Computed values

- p(2×2)-reconstructed clean Si(100) with buckled dimers, one impact of a neutral 25 eV H atom, launched straight down at a 0 K slab, toward a spot 0.1 Å from the highest Si atom, on a line 0.10 Å from a top Si and 1.82 Å from another Si 1.4 Å below the top: RPBE molecular dynamics (remark: not checked against measurements; the pseudopotentials make the closest collision's repulsion too low; one trajectory, not a mean) final kinetic energy of the scattered H atom 21.44 eV, fraction of incident energy retained by the reflected H 85.8 %